DFT results

* S at a (10-13)[1-210] STGB in hcp Ru, 1.5 solute atoms per nm²: r²SCAN (remark: this method missed its lab check) solute segregation energy from its most stable site in bulk Ru to the most favourable segregation site (negative for exothermic segregation) -1.39 eV